DFT results

compound & space group & system & theory & result \\
\hline
CuRu$_4$ & I4/m, tetragonal & under +1.8% shear between [100] and [001] & MACE-MPA-0 (machine-learned potential) & strain energy E$_s$ 2.322 meV atom⁻¹; stress in shear 3.049 GPa \\
FeV$_3$Nb$_2$ & R$\bar{3}$m, rhombohedral & (0001) in-plane biaxial strain of +0.8% & GGA-PBEsol & theoretical band-gap energy 0.00 eV \\